Crystal  System  Functional  Remark  net charge on the attacked Ti by Bader partitioning [e]  AIM charge on the departing oxygen atom [e]  q_Bader(O of the molecule) [e]  net atomic charge of the transferred H from Bader analysis [e]
TiO₂ with an amorphous structure  reaction Ti-O + H2O → Ti-OH + H-O of one molecule with one Ti-O bond, at the top of the reaction barrier for one typical 2.02 Å bond, first shell of the attacked Ti: 6 O, of the leaving O: 3 Ti at 101° and 138° to the bond  r2SCAN+rVV10  a learned potential made the glass; other bonds change too; the attacked bond doesn't fully break; a higher saddle may lie on the way  2.30  -1.20  -1.30  0.63